According to optB88-vdW, ScNiRh2B2 (space group Cccm) (remark: doubtful: the cell and its end members may not have kept one structure) has a mixing enthalpy with respect to P6/mmm ScRh3B2 and P6/mmm ScNi3B2 of 3.599 meV per atom.
At the PET-OMat-S (machine-learned potential) level, Sc2Ni5RhB4 (space group Cmmm) (remark: doubtful: the cell and its end members may not have kept one structure) shows a mixing enthalpy with respect to P6/mmm ScRh3B2 and P6/mmm ScNi3B2 of 7.648 meV per atom.
According to HSE, Sc2Ni3Rh3B4 (space group Cmmm) (remark: doubtful: the cell and its end members may not have kept one structure) has a mixing enthalpy with respect to P6/mmm ScRh3B2 and P6/mmm ScNi3B2 of 3.895 meV per atom.